Computed values

amorphous phase of InGaZnO₄, one H2O molecule, deepest energy well in a single cell, centered 2.33 Å from the closest atom of the undisturbed matrix, with a closest contact of 1.48 Å between H and O | r2SCAN+rVV10 (remark: not checked against measurements; a learned potential made the glass; bonds of the glass change; for the intact gas, which may also react with the glass) | solution energy (from the free gas, negative if bound): -1.22 eV | zero-point correction to the solution energy: 0.10 eV
hydrogenated amorphous silicon carbonitride (a-SiCN:H, 21 at.% H, Si₄₆N₃₂C₂₆H₂₈ cell), one Ne atom, deepest energy well in a single cell, centered 2.35 Å from the closest atom of the undisturbed matrix, with a closest contact of 2.38 Å between Ne and H | r2SCAN+rVV10 (remark: not checked against measurements; the glass is a bond-switching model) | solution energy (from the free gas, negative if bound): -0.12 eV | zero-point correction to the solution energy: 0.01 eV
copper interstitial in amorphous TeO₂, charge state -1, EF at midgap, averaged over the lowest-energy site of each cell | PBEsol on r2SCAN geometries (remark: not checked against measurements; a learned potential made the glass) | solution energy (against bulk Cu): 0.96 eV | solution energy (against a free Cu atom): -3.11 eV
extra Ga atom in OSG (SiCOH) with a CH3:Si ratio of 1:3, charge state +1, EF at midgap, averaged over the lowest-energy site of each cell | PBEsol on r2SCAN geometries (remark: not checked against measurements; the glass is a bond-switching model) | solution energy (against bulk Ga): 1.32 eV | solution energy (against a free Ga atom): -1.75 eV
copper dialuminide [I4/mcm], V_Al–P complex, P coordination: 2 Cu + 4 Al, incl. E_f of the Al vacancy, μ_P from P2(g), μ_Al from elemental Al | r2SCAN+rVV10 on rescaled r2SCAN geometries (remark: not checked against measurements) | solution energy (without zero-point energy): -0.56 eV | solution energy (with zero-point energy from r2SCAN): -0.54 eV
ditantalum carbide [P3̄m1], W at an interstitial site | PBEsol on r2SCAN geometries (remark: not checked against measurements) | solution energy (against bulk W): 7.92 eV
extra La atom in organosilicate glass (SiCOH), CH₂ bridge fraction 25%, charge state +3, EF at midgap, averaged over the lowest-energy site of each cell | HSE06 on r2SCAN geometries (remark: not checked against measurements; the glass is a bond-switching model) | solution energy (against a free La atom): -2.35 eV
a-C:H with 36 at.% H (modeled as C₉₆H₅₄), one HF molecule, deepest energy well in a single cell, centered 2.1 Å from the closest atom of the undisturbed matrix, with a closest contact of 1.95 Å between H and C | r2SCAN+rVV10 (remark: not checked against measurements; the glass is a bond-switching model) | solution energy (from the free gas, negative if bound): -0.49 eV | zero-point correction to the solution energy: 0.05 eV
molybdenum mononitride [Pnma], substitutional Ti on the Mo site | optB86b-vdW on r2SCAN geometries (remark: not checked against measurements; the perfect host can distort, which makes this less sure) | solution energy (against bulk Ti and bulk Mo): -2.42 eV
nickel monoaluminide [Pm3̄m], substitutional Ag on the Ni site, element-rich limits at μi = μi(pure element) or where a vacancy formation energy reaches zero, other compounds neglected | r²SCAN (remark: not checked against measurements) | solution energy (Ni-rich, Ag from bulk Ag): 1.83 eV | solution energy (Al-rich, Ag from bulk Ag): 0.78 eV
Ta2N [P-31m], Cl trapped at a vacancy of Ta, Cl next to 5 Ta and 4 N, including the vacancy's formation, Cl taken from HCl with release of H2, removed Ta referred to the pure element | PBEsol on rescaled r2SCAN geometries (remark: not checked against measurements) | solution energy (without zero-point energy): 4.06 eV | solution energy (with zero-point energy from r2SCAN): 4.05 eV
potassium interstitial in amorphous Ti₄₂C₁₇N₄₁, atom relaxed after insertion at the largest voids, unweighted mean over sites | r²SCAN (remark: not checked against measurements; a learned potential made the glass) | solution energy (against bulk K): 0.97 eV
an extra Sn atom in amorphous Ta4N5, relaxed from the largest voids, mean over sites | r²SCAN (remark: not checked against measurements; a learned potential made the glass; the glass settled further at some sites) | solution energy (against bulk Sn): 1.98 eV
an extra Ba atom in fluorosilicate glass (SiOF) with 7% F, charge 0, mean over cells' lowest sites | r²SCAN (remark: not checked against measurements; the glass is a bond-switching model) | solution energy (against bulk Ba): -1.00 eV | solution energy (against a free Ba atom): -3.01 eV
cesium interstitial in amorphous SiO₂, charge state +1, EF at midgap, averaged over the lowest-energy site of each cell | PBEsol on r2SCAN geometries (remark: not checked against measurements; a learned potential made the glass) | solution energy (against bulk Cs): -2.39 eV | solution energy (against a free Cs atom): -3.17 eV
ruthenium interstitial in amorphous W₂N, atom relaxed after insertion at the largest voids, unweighted mean over sites | r²SCAN (remark: not checked against measurements; a learned potential made the glass) | solution energy (against bulk Ru): 0.23 eV
hydrogenated amorphous silicon nitride (SiN:H) with 20% H (modelled as Si44N62H26), one CO2 molecule, at one cell's lowest site, centred 1.85 Å from the nearest atom of the undisturbed glass, closest contact O to H 2.11 Å | r2SCAN on r2SCAN+rVV10 geometries (remark: not checked against measurements; the glass is a bond-switching model; for the intact gas, which may also react with the glass) | solution energy (from the free gas, negative if bound): 0.74 eV
RhAl [Pm-3m], F trapped at a vacancy of Rh, F next to 2 Al, including the vacancy's formation, F taken from F2 gas, removed Rh referred to the pure element | PBEsol on rescaled r2SCAN geometries (remark: not checked against measurements) | solution energy (without zero-point energy): 0.02 eV | solution energy (with zero-point energy from r2SCAN): 0.03 eV
Ti2N [P42/mnm], Sn on N's site, rich limits set by the pure elements or spontaneous vacancies, ignoring other compounds | PBEsol on r2SCAN geometries (remark: not checked against measurements) | solution energy (Ti-rich, Sn from bulk Sn): 5.31 eV | solution energy (N-rich, Sn from bulk Sn): 9.73 eV
Nb4N3 [I4/mmm], Al on Nb's site, the lowest of the inequivalent sites, rich limits set by the pure elements or spontaneous vacancies, ignoring other compounds | r²SCAN (remark: not checked against measurements) | solution energy (Nb-rich, Al from bulk Al): 0.76 eV | solution energy (N-rich, Al from bulk Al): -0.87 eV
AlTiN₂ [I4₁/amd], Cu at an interstitial site, chemically ordered alloy | r²SCAN (remark: not checked against measurements) | solution energy (against bulk Cu): 7.88 eV
titanium trialuminide [I4/mmm], substitutional Fe on the Al site, energetically preferred site among the inequivalent ones | optB86b-vdW on r2SCAN geometries (remark: not checked against measurements) | solution energy (against bulk Fe and bulk Al): 1.23 eV
zinc interstitial in amorphous LaAlO₃, charge state +2, EF at midgap, averaged over the lowest-energy site of each cell | r²SCAN (remark: not checked against measurements; a learned potential made the glass) | solution energy (against bulk Zn): -0.19 eV | solution energy (against a free Zn atom): -1.67 eV
copper interstitial in amorphous GeSe₂, charge state +1, EF at midgap, averaged over the lowest-energy site of each cell | HSE06 on r2SCAN geometries (remark: not checked against measurements; a learned potential made the glass; the guest binds to a flaw of the glass in some cells; the glass settled further in some cells) | solution energy (against a free Cu atom): -3.18 eV
an extra La atom in organosilicate glass (SiCOH) with one methyl group to each Si, charge +2, Fermi level at mid-gap, mean over cells' lowest sites | PBEsol on r2SCAN geometries (remark: not checked against measurements; the glass is a bond-switching model) | solution energy (against bulk La): 1.31 eV | solution energy (against a free La atom): -3.44 eV
Mo dissolved interstitially in amorphous silicon nitride SiN:H with 20% H, charge state +2, EF at midgap, averaged over the lowest-energy site of each cell | PBEsol on r2SCAN geometries (remark: not checked against measurements; the glass is a bond-switching model; the glass settled further in some cells; this method may prefer other sites) | solution energy (against bulk Mo): 4.31 eV | solution energy (against a free Mo atom): -2.80 eV
cobalt disilicide [Fm3̄m], Ta at an interstitial site | r²SCAN (remark: not checked against measurements) | solution energy (against bulk Ta): 0.23 eV
additional zinc atom in an amorphous Si-rich SiN:H matrix with 13 atomic percent hydrogen, charge state +2, EF at midgap, averaged over the lowest-energy site of each cell | PBEsol on r2SCAN geometries (remark: not checked against measurements; the glass is a bond-switching model; the glass settled further in some cells) | solution energy (against bulk Zn): 2.54 eV | solution energy (against a free Zn atom): 0.95 eV
lithium interstitial in amorphous ZrSiO₄, charge state +1, EF at midgap, averaged over the lowest-energy site of each cell | PBEsol on r2SCAN geometries (remark: not checked against measurements; a learned potential made the glass) | solution energy (against bulk Li): -2.86 eV | solution energy (against a free Li atom): -4.53 eV
titanium(III) nitride [Fm3̄m], V_N–Ar complex, 6 Ti and 12 N around Ar, counting the energy to form the vacancy, Ar dissolved from its own gas, removed N placed in a pure N reservoir | r²SCAN (remark: not checked against measurements) | solution energy (without zero-point energy): 11.22 eV | solution energy (with zero-point energy): 11.27 eV
hydrogenated amorphous silicon carbonitride (a-SiCN:H, 39 at.% H, Si₃₆N₂₂C₂₈H₅₄ cell), one N2 molecule, deepest energy well in a single cell, centered 3 Å from the closest atom of the undisturbed matrix, with a closest contact of 2.77 Å between N and H | r2SCAN+rVV10 (remark: not checked against measurements; the glass is a bond-switching model) | solution energy (from the free gas, negative if bound): -0.30 eV | zero-point correction to the solution energy: 0.02 eV
amorphous organosilicate dielectric (SiCOH) averaging 0.33 methyl groups per silicon atom (simulated as Si₃₀C₁₀O₅₅H₃₀), one Kr atom, deepest energy well in a single cell, centered 2.65 Å from the closest atom of the undisturbed matrix, with a closest contact of 2.87 Å between Kr and H | rev-vdW-DF2 on r2SCAN+rVV10 geometries (remark: not checked against measurements; the glass is a bond-switching model) | solution energy (from the free gas, negative if bound): -0.24 eV